Compound, Space group, Case, Functional, Remark, Result, measured
rhombohedral Pb₂HfZrO₆ (lead hafnium zirconium oxide), R3m, uniaxially strained by +1% along [11-20], MACE-MPA-0 (machine-learned potential), -, volume 15 Å³ per atom, -
Pt2GeSi, Pmc21, +0.8% uniaxial strain along [100], PBEsol, -, volume 16 Å³ per atom, -
orthorhombic YSc₄N₅ (yttrium scandium nitride), Immm, biaxially strained by -0.8% in the (001) plane, r2SCAN, -, lattice constant a 3.215 Å; lattice constant b 4.571 Å; lattice constant c 16.31 Å; density 4.694 g/cm³; mean distance to the nearest neighbour 2.247 Å; shortest distance from Sc to its first shell of neighbours 2.231 Å, -
Bi₂Sb₂SeTe₅, -, "nanosheet, uniaxially strained by +3% along a shortest lattice vector", HSE06+D3(BJ), "doubtful: the k-points may have missed a band edge, or a crossing of bands", computed band gap 0.9 eV, -
tetragonal SrPbHf₂O₆ (strontium lead hafnium oxide), I-42m, -, revPBE, -, computed smallest direct gap 3.546 eV, -
zinc-blende GaN, F-43m, +0.8% uniaxial strain along [001], LDA, -, "energy relative to the unstrained cell 0.378 meV/atom; uniaxial stress, positive in tension 1.428 GPa", -
cuprite (Cu₂O), -, biaxially strained by -1.2% in the (001) plane, PBEsol, -, energy relative to the unstrained cell 0.636 meV/atom, -
LaAl2, Fd-3m, on the lattice of CaAl2, PET-OMAD-S (machine-learned potential), -, shear modulus (Hill average) 31.36 GPa; Young's modulus (Hill average) 81.95 GPa; elastic constant C11 136.9 GPa; elastic constant C12 37.49 GPa; elastic constant C44 22.84 GPa; Poisson's ratio (Hill average) 0.307, unstrained LaAl2 (Fd-3m): C11 144 GPa